Computed values

We ran TASK on a two-dimensional structure of S3TeW2 (P2/m, #10) (1L) (remark: doubtful) and found that its electron affinity χ is 2.9 eV.
When a two-dimensional structure of aluminum chloride (R-3, #148) (2-layer-thick film) is calculated with r²SCAN+rVV10, the electron affinity χ is 2.1 eV.
We ran hybrid DFT (HSE06) on the (010) surface of CsRbPdSe2 (Imm2) (15.2 Å film) and found that its electron affinity χ is 3.0 eV.
We ran hybrid DFT (HSE06) on Ti_Sc in a sheet of scandium oxybromide (1 out of 8) and found that its electron affinity χ is 3.8 eV.